Calculated properties

When Be1 Pb3 S4 (P-43m) is calculated with r2SCAN, the reflectance at 589 nm is 31.02 %, the refractive index at 589 nm is 3.076, the extinction coefficient at 589 nm is 1.106, the refractive index at 193 nm is 1.239 and the extinction coefficient at 193 nm is 1.778.
We ran EAM (force field) on Mo1 Ti3 (Imma) (remark: doubtful) and found that its volume is 17.1 Å³/atom.
We ran PBEsol on a (001) slab of Au1 Sn2 Sr1 (Cmcm) (7.0 Å film) and found that its surface energy is 0.68 J/m2.
When P substituting for S in K2MoO3S (P-1) (1 in 4) is calculated with AM05, the net spin moment of the cell is 1 μB and the largest spin moment on one atom is 0.649 μB.
We ran MACE-MPA-0 (machine-learned potential) on Al6 As4 B1 Ga1 N4 (P1) (remark: doubtful: it relaxed to a cell whose proportions differ from the given one's by over 8%) and found that its shear modulus (Hill average) is 39.96 GPa, its Young's modulus (Hill average) is 106.8 GPa, its highest zone-centre vibration of the computed cell is 617.9 cm⁻¹, its energy of mixing from GaAl3N2As2 and BAl3N2As2 in the Cm structure is 4.840 meV/atom, its Poisson's ratio (Hill average) is 0.336 and its Vickers hardness (empirical estimate) is 6.034 GPa.
When a (100) slab of Au5 Ba2 Ga1 (I4mm) (16.3 Å film) is calculated with PBEsol, the surface energy is 0.71 J/m2.
We ran PBEsol on In2Sn2BiSb (Pm) and found that its volume is 28.8 Å³/atom.
When a (10-10) slab of Sc1 Se2 Y1 (P-3m1) (9.9 Å film) is calculated with r2SCAN+SOC (remark: doubtful), the density of states within about 0.2 eV of the Fermi level is 0.664 states/eV per atom.
We ran SevenNet-0 (machine-learned potential) on neutral C<sub>i</sub> in La3 N2 S1 (P-3m1) (24-atom cell, from the pure elements) and found that its defect formation energy is 0.98 eV.
When Ge3 Si5 W4 (Amm2) is calculated with HSE06 (remark: doubtful: it includes the strain energy of another functional's geometry), the energy of formation is -0.18 eV/atom.
We ran LDA on Al<sub>Zn</sub> (next to 8 Sc and 6 Zn) in Fe1 Sc5 Zn4 (P4/mmm) (1 in 16) (remark: doubtful: it includes the strain energy of another functional's geometry) and found that its substitution energy is -0.33 eV.
We ran WC on Bi substituting for Al in B2 RuAl (1 in 16) (remark: doubtful: it includes the strain energy of another functional's geometry) and found that its substitution energy is 2.75 eV.
We ran LDA+SOC on the (001) surface of VO (P4/nmm) (17.9 Å film) and found that its density of states within about 0.2 eV of the Fermi level is 0.797 states/eV per atom.
We ran HSE06 on a (100) slab of Hf1 Mg1 Sc1 (P4/nmm) (11.1 Å film) and found that its work function is 3.23 eV.
We ran LDA on Al2 Pd1 Pt1 Zr2 (P-6m2) and found that its density of states within about 0.4 eV of the Fermi level is 0.640 states/eV per atom.
We ran PBEsol on C1 N4 Ti1 W4 (Amm2) and found that its density of states within about 0.4 eV of the Fermi level is 0.338 states/eV per atom.
We ran HSEsol on K1 N1 O2 (P2<sub>1</sub>/c) and found that its calculated smallest direct gap is 4.682 eV.
When As1 Fr1 Sn1 (P6<sub>3</sub>mc) is calculated with HISS+SOC, the mean electron mass is 0.16 m_e.
We ran HISS+SOC on a (010) slab of Ge1 Hg1 Se1 (P2<sub>1</sub>/m) (4.0 Å film) and found that its electron affinity is 3.67 eV.
When La<sub>Ca</sub> in Ca2 Ga3 In1 Rh4 (C222) (1 in 6) is calculated with r2SCAN, the density of states within about 0.4 eV of the Fermi level is 0.404 states/eV per atom.
When YSc2In2N5 (I4/mmm) is calculated with r2SCAN, the energy of formation is -1.22 eV/atom.
We ran HSE06 on a (010) slab of Mg1 S4 Zn3 (Cm) (3.8 Å film) and found that its mean distance to the nearest neighbour is 2.272 Å, its distance between the film's outermost nuclei is 2.499 Å and its shortest distance between two atoms is 2.255 Å.
When I1 N3 Rb2 (P4/mbm) is calculated with r2SCAN, the volume is 26.6 Å³/atom.
We ran MACE-MPA-0 (machine-learned potential) on In2 Lu1 N10 Sc4 Y3 (C2) and found that its shear modulus (Hill average) is 123.5 GPa, its Young's modulus (Hill average) is 300.8 GPa, its highest zone-centre vibration of the computed cell is 604.4 cm⁻¹, its energy of mixing from Y2Sc2InN5 and Lu2Sc2InN5 in the C2 structure is 5.013 meV/atom, its Poisson's ratio (Hill average) is 0.218 and its longitudinal speed of sound in a polycrystal is 7.339 km/s.